r²SCAN run on monoclinic Ga3Al2As4Sb (C2) finished: volume = 24.0 Å³/atom
rVV10 run on tetragonal SrPd4Si2 (P42/mnm) finished: density of states within about 0.4 eV of the Fermi level = 0.466 states/eV per atom